Crystal; Space group; Case; Theory; Remark; Electron affinity χ [eV]
LaVO4; P4/nbm, no. 125; (100) facet, 8.6 Å thick; HISS; -; 3.44
Zr2SSe2Te; Cm, no. 8; 2D slab, thickness 1 layer; TM; doubtful; 5.08
InAl2As2Sb; I-4m2, no. 119; (100) facet, 8.5 Å thick; PBEsol; -; 4.14
CaAuSb; -; (10-10) film, about 8 Å thick; N12-SX; doubtful: this k-mesh is coarse for a metal; 3.71
YLuO3; R-3, no. 148; (10-11) facet, 9.3 Å thick; r2SCAN; -; 1.52
ordered CdS0.8Se0.2; R-3m, no. 166; (11-20) facet, 7.7 Å thick; TM; -; 4.79
BeZn2Te3; P3m1, no. 156; (11-20) facet, 4.2 Å thick; TASK; -; 2.22
Rb2HOBr; P21/m; (100) surface, 13.1 Å film; HISS; -; 0.73